DFT results

## Sr2MgPt3Sn4 (P-4m2, tetragonal)
r²SCAN results
width of the hyperbolic frequency range: 0.00 eV
average imaginary part of the interband relative permittivity (800–2500 nm): 25

## Y3MgIr8 (R3m, rhombohedral)
r²SCAN results
width of the hyperbolic frequency range: 0.00 eV
average imaginary part of the interband relative permittivity (800–2500 nm): 61